DFT results

CoPaF6 (R-3) was studied in r2SCAN+U, where its Bader partial charge averaged over Co sites equals 1.59 e, its Bader partial charge averaged over Pa sites equals 2.94 e and its Bader partial charge averaged over F sites equals -0.75 e. Ba2Co4O7Cl (P-1) was studied in r2SCAN+U, where its Bader partial charge averaged over Ba sites equals 1.59 e, its Bader partial charge averaged over Co sites equals 1.48 e, its Bader partial charge averaged over Cl sites equals -0.85 e and its Bader partial charge averaged over O sites equals -1.18 e. Within DFT (r2SCAN), HfTiNbPt (P4mm) is found to have a Bader partial charge averaged over Hf sites of 1.17 e, a Bader partial charge averaged over Ti sites of 1.11 e, a Bader partial charge averaged over Nb sites of -0.49 e and a Bader partial charge averaged over Pt sites of -1.78 e. Within DFT (r2SCAN), Ti2Ga3Al (Cmmm) is found to have a Bader partial charge averaged over Ti sites of 1.07 e, a Bader partial charge averaged over Ga sites of -0.83 e and a Bader partial charge averaged over Al sites of 0.34 e.